First-principles data

Task: estimate the PBEsol+SOC result for CrCu$_5$ (Cmmm).
Answer: net moment 0.00 μB per atom

Q: What does TPSS give for ordered PdIn$_{0.5}$Al$_{0.5}$ (P4/mmm)?
A: The volume is 15.9 Å³ per atom.

Task: estimate the DFT (PBEsol) result for GaAl3N4 (R3m) (-1% biaxial strain in the (0001) plane).
Answer: volume 10.5 Å³ per atom

Task: estimate the DFT (PBEsol) result for Ag3Cu (I4/mmm) (remark: without LO-TO splitting).
Answer: top optical phonon 192 cm⁻¹